Computed values

1. Pt4NiCu11 [Fmmm], neutral Pt-on-Cu antisite (site 5 of 5), 32-atom cell: HSE06 electronic density of states near the Fermi level (within about 0.4 eV) 0.356 states/eV per atom
2. Ga₈Cu₃Pd₂ [No. 65]: WC electronic density of states near the Fermi level (within about 0.4 eV) 0.315 states/eV per atom
3. Pd₂Nb [No. 71], tungsten replacing niobium (WNb), 20% W substitution: optB88-vdW electronic density of states near the Fermi level (within about 0.4 eV) 0.623 states/eV per atom
4. Ga₃Hf₅ [No. 193], neutral gallium interstitial (Gaᵢ), calculated in a cell of 32 atoms: r2SCAN electronic density of states near the Fermi level (within about 0.4 eV) 0.684 states/eV per atom
5. Ta4W3Ir [Pmmm], Ti substituting for Ta (next to 2 Ir and 6 W), 1 in 16: r²SCAN+SOC electronic density of states near the Fermi level (within about 0.4 eV) 0.501 states/eV per atom
6. NiRb₃O₂ [No. 92]: PBEsol electronic density of states near the Fermi level (within about 0.4 eV) 0.469 states/eV per atom, spin polarisation of the electronic states near the Fermi level -98.25 %, largest single-site spin moment (m_max) 0.746 μ_B
7. V₆HfP₄ [No. 187]: HSE12s electronic density of states near the Fermi level (within about 0.4 eV) 0.557 states/eV per atom
8. Ba2Sn2Sb3 [P-1]: PBEsol electronic density of states near the Fermi level (within about 0.4 eV) 0.369 states/eV per atom
9. AlRu₄Ta₃ [No. 166], manganese replacing tantalum (MnTa) (8-fold site), 1 out of 12: PBEsol electronic density of states near the Fermi level (within about 0.4 eV) 0.649 states/eV per atom, largest single-site spin moment (m_max) 3.667 μ_B
10. WAs [Pnma]: vdW-DF2 electronic density of states near the Fermi level (within about 0.4 eV) 0.534 states/eV per atom
11. Pt2Ni3CuAl6 [Cm]: HISS electronic density of states near the Fermi level (within about 0.4 eV) 0.204 states/eV per atom
12. Ti6GeSi2 [P31m], Mg substituting for Ti (11-fold site), 1 in 18: PBEsol electronic density of states near the Fermi level (within about 0.4 eV) 0.750 states/eV per atom
13. Rh₃V [No. 221]: TASK electronic density of states near the Fermi level (within about 0.4 eV) 0.664 states/eV per atom
14. V₄C₂Si [No. 63], neutral missing vanadium atom (Va_{V}) (3-fold site), calculated in a cell of 42 atoms: HSE06 electronic density of states near the Fermi level (within about 0.4 eV) 0.395 states/eV per atom
15. W₃TaS₃Se₅ [No. 6], neutral missing sulfur atom (VS) (site 1 of 3), calculated in a cell of 24 atoms: r²SCAN-L electronic density of states near the Fermi level (within about 0.4 eV) 0.196 states/eV per atom
16. Al₉Pd₁₃ [No. 164], zinc replacing aluminum (ZnAl) (site 1 of 3), 1 out of 18: HSE06 electronic density of states near the Fermi level (within about 0.4 eV) 0.245 states/eV per atom
17. Rh₃TiZr₂ [No. 71]: HSE12s electronic density of states near the Fermi level (within about 0.4 eV) 0.412 states/eV per atom
18. Sc4SiTe3 [P2/c], Se substituting for Te (site 1 of 3), 1 in 12: PBEsol electronic density of states near the Fermi level (within about 0.4 eV) 0.441 states/eV per atom
19. GaPt₁₀Ir₂Mn₃ [No. 99], intermediate defect pair: LDA electronic density of states near the Fermi level (within about 0.4 eV) 0.839 states/eV per atom, spin polarisation of the electronic states near the Fermi level 34.71 %, total spin magnetic moment of the cell 11.23 μ_B, largest single-site spin moment (m_max) 3.593 μ_B
20. Sc₈C₃O [No. 166], tantalum replacing scandium (TaSc) (next to 3 C), 1 out of 16: TM electronic density of states near the Fermi level (within about 0.4 eV) 0.636 states/eV per atom
21. rock-salt InP [Fm-3m]: HSE12 electronic density of states near the Fermi level (within about 0.4 eV) 0.389 states/eV per atom
22. WCa₃N₃ [No. 176], oxygen replacing nitrogen (ON), 1 out of 12: PBEsol electronic density of states near the Fermi level (within about 0.4 eV) 0.542 states/eV per atom
23. Y2AlIr3 [R-3m]: PBEsol electronic density of states near the Fermi level (within about 0.4 eV) 0.598 states/eV per atom
24. La₃GeSe₂ [No. 71], neutral missing lanthanum atom (VLa) (site 2 of 2), calculated in a cell of 30 atoms: r2SCAN electronic density of states near the Fermi level (within about 0.4 eV) 0.280 states/eV per atom
25. Sn₃In₅Au₄ [No. 160]: TASK electronic density of states near the Fermi level (within about 0.4 eV) 0.303 states/eV per atom
26. Nb₃Ta₂CN₄ [No. 187], vanadium replacing niobium (site 2 of 2), 1 out of 12: r²SCAN+rVV10 electronic density of states near the Fermi level (within about 0.4 eV) 0.306 states/eV per atom
27. Sn₄S₆SeTe [No. 156]: mBEEF electronic density of states near the Fermi level (within about 0.4 eV) 0.156 states/eV per atom
28. Nb₃B₂ [No. 127], germanium replacing niobium (GeNb) (6-fold site), 1 out of 18: PBEsol electronic density of states near the Fermi level (within about 0.4 eV) 0.343 states/eV per atom
29. Ta₂Hf₃C₅ [No. 12]: LDA electronic density of states near the Fermi level (within about 0.4 eV) 0.264 states/eV per atom
30. MnSn₂ (manganese distannide) [No. 140], beryllium replacing tin (BeSn), 1 out of 16: mBEEF electronic density of states near the Fermi level (within about 0.4 eV) 0.578 states/eV per atom, spin polarisation of the electronic states near the Fermi level -31.22 %, total spin magnetic moment of the cell 27.76 μ_B, largest single-site spin moment (m_max) 3.655 μ_B
31. Mn7VB8 [P-1], middle pair: PBEsol electronic density of states near the Fermi level (within about 0.4 eV) 0.748 states/eV per atom, spin polarisation of the electronic states near the Fermi level 26.40 %, total spin magnetic moment of the cell 17.43 μ_B, largest single-site spin moment (m_max) 1.388 μ_B, energy change ΔE on forming the pair from isolated defects 0.076 eV
32. AgPt₃ [No. 187], neutral missing platinum atom (VPt) (next to 3 Ag and 9 Pt), calculated in a cell of 36 atoms: PBEsol electronic density of states near the Fermi level (within about 0.4 eV) 1.129 states/eV per atom